DFT results

1. La3IrIn3Sn2 (space group #189): HSE elastic constant C33 135.2 GPa, elastic constant C44 63.76 GPa, Poisson's ratio (Hill average) 0.222
2. Sr2PdCuAs2 (space group #187): GGA-PBEsol elastic constant C33 90.40 GPa, elastic constant C44 33.16 GPa, Poisson's ratio (Hill average) 0.269, longitudinal speed of sound in a polycrystal 4.403 km/s, transverse speed of sound in a polycrystal 2.475 km/s, elastic Debye temperature 290.7 K
3. Co4ZnGa3 (space group #166): GGA-PBEsol elastic constant C33 375.6 GPa, elastic constant C44 86.41 GPa, Poisson's ratio (Hill average) 0.288, longitudinal speed of sound in a polycrystal 5.958 km/s, transverse speed of sound in a polycrystal 3.251 km/s, elastic Debye temperature 479.9 K
4. V2NbTa2C5 (space group I4/mmm): GGA-PBEsol elastic constant C33 710.8 GPa, elastic constant C44 176.7 GPa, Poisson's ratio (Hill average) 0.226, longitudinal speed of sound in a polycrystal 7.821 km/s, transverse speed of sound in a polycrystal 4.655 km/s, elastic Debye temperature 707.5 K
5. Y2Rh3Cu (space group R-3m): HSE elastic constant C33 234.3 GPa, elastic constant C44 32.14 GPa, Poisson's ratio (Hill average) 0.361
6. Cs2GeBr4ClI (space group #107): GGA-PBEsol elastic constant C33 15.79 GPa, elastic constant C44 8.12 GPa, highest zone-centre vibration of the computed cell 285.6 cm⁻¹, energy of mixing from Cs2GeCl5I and Cs2GeBr5I in the I4mm structure 1.450 meV/atom, Poisson's ratio (Hill average) 0.267, longitudinal speed of sound in a polycrystal 2.090 km/s
7. Y3Pd2Al7 (space group #166): HSE elastic constant C33 200.9 GPa, elastic constant C44 65.59 GPa, Poisson's ratio (Hill average) 0.225
8. TiW2CrN2 (space group #99): GGA-PBEsol elastic constant C33 567.4 GPa, elastic constant C44 148.8 GPa, Poisson's ratio (Hill average) 0.269, longitudinal speed of sound in a polycrystal 6.739 km/s, transverse speed of sound in a polycrystal 3.791 km/s, elastic Debye temperature 565.4 K
9. CaRhNiSi2 (space group #119): GGA-PBEsol elastic constant C33 199.2 GPa, elastic constant C44 79.82 GPa, Poisson's ratio (Hill average) 0.284, longitudinal speed of sound in a polycrystal 6.149 km/s, transverse speed of sound in a polycrystal 3.375 km/s, elastic Debye temperature 448.6 K
10. AgCdHgBSe4 (space group #82): r²SCAN elastic constant C33 78.88 GPa, elastic constant C44 22.65 GPa, energy of mixing from AgHg2BSe4 and AgCd2BSe4 in the I-4 structure -2.733 meV/atom, Poisson's ratio (Hill average) 0.360, longitudinal speed of sound in a polycrystal 3.662 km/s, transverse speed of sound in a polycrystal 1.711 km/s
11. YSc2GaC (space group #123): HSE elastic constant C33 231.4 GPa, elastic constant C44 75.05 GPa, Poisson's ratio (Hill average) 0.163, longitudinal speed of sound in a polycrystal 6.967 km/s, transverse speed of sound in a polycrystal 4.423 km/s, elastic Debye temperature 538.1 K
12. In2Al5As6Sb (space group #160): GGA-PBEsol elastic constant C33 120.5 GPa, elastic constant C44 27.38 GPa, Poisson's ratio (Hill average) 0.285, Vickers hardness (empirical estimate) 4.634 GPa